{"compound": "lithiated spinel LiVO₂", "method": "DFT (r2SCAN)", "crystallographic density Dx [g/cc]": 4.29, "cohesive energy (E_coh) [eV per atom]": 5.53, "experiment": "density = 4.23 g/cm³ (high-pressure form, cubic, single crystal)"}
{"compound": "Ta3Si", "space_group": "P42/n", "system": "(210) surface", "method": "DFT (r2SCAN)", "work function [eV]": 3.84}
{"compound": "Zn₃VO₅", "space_group": "C2, no. 5", "method": "r²SCAN+U", "volume [Å³/atom]": 10.4}
{"compound": "Cs₂KLi₂I₅", "space_group": "Pnma, no. 62", "method": "DFT (r2SCAN)", "bulk modulus B0 [GPa]": 9}
{"compound": "LaTa2NbN6", "space_group": "Pnma", "method": "DFT (r2SCAN)", "crystallographic density Dx [g/cc]": 8.70, "energy above the lowest-energy combination of other phases [meV per atom]": 21, "cohesive energy (E_coh) [eV per atom]": 6.83}
{"compound": "BaCrMoTe₄", "space_group": "Pnma, no. 62", "method": "DFT (r2SCAN)", "volume [Å³/atom]": 29.6}
{"compound": "Zr₂TaFe₆", "space_group": "P-3m1, no. 164", "method": "DFT (r2SCAN)", "highest Γ-point phonon frequency without LO–TO splitting [cm^-1]": 359}
{"compound": "CoMoOF₅", "space_group": "P1, no. 1", "method": "r²SCAN+U+rVV10", "net spin moment [Bohr magnetons per atom]": 0.00}
{"compound": "Gd2Ni2O5", "space_group": "Pmc21", "method": "r²SCAN+U", "formation energy per atom [eV per atom]": -2.48}
{"compound": "Cr₆Ga₂GeCN₂", "space_group": "Cmcm, no. 63", "method": "PBEsol+DMFT at 600 K with a fixed double counting", "magnetic-ion contribution to the states at the poorer edge of the DMFT gap (0 if there is no gap or a wide band sets it) [%]": 0.00}
{"compound": "TiVO₄", "space_group": "Cmmm, no. 65", "method": "r²SCAN+U", "frequency of the lowest Γ-point optical mode [cm^-1]": -188}
{"compound": "bismuth ferrite (BiFeO₃)", "space_group": "P6₃cm, no. 185", "method": "r²SCAN+rVV10", "net moment per magnetic atom from an unconstrained noncollinear calculation [Bohr magnetons]": 0.00}
{"compound": "Ga₂MoO₆", "space_group": "Pbcn, no. 60", "method": "DFT (r2SCAN)", "formation energy per atom [eV per atom]": -1.98}
{"compound": "La₃CuO₅", "space_group": "R3m, no. 160", "method": "DFT (r2SCAN)", "formation energy per atom [eV per atom]": -3.12}
{"compound": "ordered GaAs₀.₈P₀.₂", "space_group": "I-4m2, no. 119", "method": "r²SCAN+rVV10", "volume [Å³/atom]": 22.0}
{"compound": "CuCd₃O₄", "space_group": "Pm, no. 6", "method": "r²SCAN+U", "rigidity modulus [GPa]": 21, "E [GPa]": 59}
{"compound": "Ti₂FeRh₂Sn₂", "space_group": "R3m, no. 160", "system": "double counting: fixed, bands: r2scan, kelvin: 600", "method": "r²SCAN+DMFT at 600 K with a fixed double counting", "magnetic-ion contribution to the states at the poorer edge of the DMFT gap (0 if there is no gap or a wide band sets it) [%]": 0.00}
{"compound": "CaMg(BO₃)F", "space_group": "Pnma, no. 62", "method": "DFT (r2SCAN)", "net spin moment [Bohr magnetons per atom]": 0.00}
{"compound": "BaAg4O3", "space_group": "Pbcm", "method": "r²SCAN+rVV10", "crystallographic density Dx [g/cc]": 7.24, "energy above the lowest-energy combination of other phases [meV per atom]": 50, "cohesive energy (E_coh) [eV per atom]": 3.79}
{"compound": "ferric titanate (Fe₂TiO₅)", "space_group": "Cc, no. 9", "method": "r²SCAN+U", "bulk modulus B0 [GPa]": 202}
{"compound": "InZrSbO₆", "space_group": "P321, no. 150", "method": "r²SCAN+rVV10", "formation energy per atom [eV per atom]": -2.39}
{"compound": "Tl₂Sn₂S₃", "space_group": "C2/c, no. 15", "method": "r²SCAN+rVV10", "rigidity modulus [GPa]": 11, "E [GPa]": 29}
{"compound": "Y₂Ti₂Si₃", "space_group": "R-3m, no. 166", "method": "DFT (r2SCAN)", "net spin moment [Bohr magnetons per atom]": 0.39}
{"compound": "YBi₂SbTe₆", "space_group": "C2/m, no. 12", "method": "r²SCAN+rVV10", "volume [Å³/atom]": 34.7}
{"compound": "CuNi₄O₅", "space_group": "I4/m, no. 87", "method": "r²SCAN+U", "bulk modulus B0 [GPa]": 207}
{"compound": "YNb3Fe8", "space_group": "P3m1", "method": "DFT (r2SCAN)", "bulk modulus B0 [GPa]": 141}
{"compound": "ZrTa₂O₇", "space_group": "Pnma, no. 62", "method": "r²SCAN+rVV10", "formation energy per atom [eV per atom]": -3.28}
{"compound": "ThMn₂Al₂", "space_group": "I4/mmm, no. 139", "method": "DFT (r2SCAN)", "bulk modulus B0 [GPa]": 84}
{"compound": "SrZr₂O₅", "space_group": "Pna2₁, no. 33", "method": "DFT (r2SCAN)", "net spin moment [Bohr magnetons per atom]": 0.00}
{"compound": "Hg₄Po₃Te", "space_group": "P-43m, no. 215", "method": "r²SCAN+rVV10", "formation energy per atom [eV per atom]": -0.06}
{"compound": "Ti₆Mo₂Mn₁₁", "space_group": "P-6m2, no. 187", "method": "DFT (r2SCAN)", "maximum local magnetic moment [Bohr magnetons]": 2.77, "magnetization [T]": 0.00, "magnitude of the spin polarization at the Fermi level [%]": 0.00}
{"compound": "GaSi₃", "space_group": "I-42d, no. 122", "method": "DFT (r2SCAN)", "net spin moment [Bohr magnetons per atom]": 0.00}